DFT results

compound, symmetry, case, method, remark, result, lab value
CaYNi2, P4/mmm, -, SG4, without LO-TO splitting, top zone-centre optical mode 218 cm-1, -
α-BiFeO3, -, (10-10) in-plane biaxial strain of -2%, DFT-HSE06, -, lattice parameter c 13.70 Å; mass density 8.440 g cm⁻³; avg. NN distance r_NN 1.991 Å; minimum distance from O to its nearest neighbors 1.934 Å; longest O–X distance (X = first-shell neighbor) 2.655 Å; strain along the (10-10) plane normal 2.118 %, "unstrained BiFeO3 (rhombohedral R3c): a = 5.58, c = 13.874 Å (powder, XRD Rietveld), density 8.33 g/cm³ (powder, X-ray density, XRD Rietveld)"
CaAl2PtPb, Fmm2, -, SevenNet-0 (machine-learned potential), doubtful: it relaxed to a cell whose proportions differ from the given one's by over 8%, V/N 22.4 A^3/atom, -
Zr2S, P6_3/mmc, -, DFT-r2SCAN, -, mass density 5.808 g cm⁻³; avg. NN distance r_NN 2.653 Å; unit cell dimension a 3.446 Å; lattice parameter c 11.92 Å; average S-site bond length (6 nearest neighbors) 2.653 Å, -
Ag2HgSiS3Se, Cm, -, GW (G0W0@PBE), -, computed band gap 0.98 eV, -
Mg2ZnSe2Te, I-4m2, -, DFT-PBEsol, -, formation energy per atom -0.87 eV/atom, -
TaMoSi2, Pmm2, -, MS1, -, formation energy per atom -0.12 eV/atom, -
Rb2AuBr, Cmcm, -, DFT-PBEsol, -, formation energy per atom -1.00 eV/atom, -